First-principles data

Calculations on tetragonal Hg3ZnTe4 (space group I-42m, no. 121) with r2SCAN+rVV10 yield a bulk modulus of 45 GPa. Calculations on the (0001) facet of hexagonal CuGa3O5 (space group P-6m2, no. 187) with r2SCAN+U+rVV10 (remark: may be polar) yield a surface energy of 1.98 J/m2.